Computed values

* W at the Σ5 (210)[001] symmetric tilt grain boundary in fcc Cu, substituting for Cu, 3.5 solute atoms per nm²: r2SCAN shortest W-Cu distance 2.62 Å, Bader charge of the W solute 0.64 e, expansion normal to the boundary, relative to the clean one 0.11 Å